Simulation summary

clean NiAl(110), ordered monolayer of the carboxylic acid C3H6O2 (R-COOH → RCOO* + ½ H2, R = ethyl) / BEEF-vdW on rev-vdW-DF2 geometries (remark: this kind of calculation missed its lab check) / packing density with the lower energy per molecule (3.46 vs. 4.33): 4.33 molecules/nm²
bare RuO2(110), ordered monolayer of the thiol C6H6S (R-SH → RS* + H*, R = phenyl, H* on a surface anion) / optB88-vdW on rev-vdW-DF2 geometries (remark: this kind of calculation missed its lab check; r2SCAN+rVV10's magnetism here may be an artefact; at one density or more, without spin, though the layer may be magnetic) / coverage Γ of lowest E per molecule (tested at 2.55, 3.4 and 5.1): 2.55 molecules/nm²
pristine (010) surface of β-Ga2O3, ordered monolayer of the thiol C18H38S (R-SH → RS* + H*, R = octadecyl, H* on a surface anion) / rev-vdW-DF2 (remark: this kind of calculation missed its lab check; at one density or more, includes a rearrangement of the surface) / coverage Γ of lowest E per molecule (tested at 1.46, 2.91 and 4.37): 1.46 molecules/nm²
pristine (110) facet of W, ordered monolayer of the thiol C18H38S (R-SH → RS* + ½ H2, R = octadecyl) / BEEF-vdW on rev-vdW-DF2 geometries (remark: this kind of calculation missed its lab check) / coverage Γ of lowest E per molecule (tested at 3.54, 4.04 and 4.72): 3.54 molecules/nm²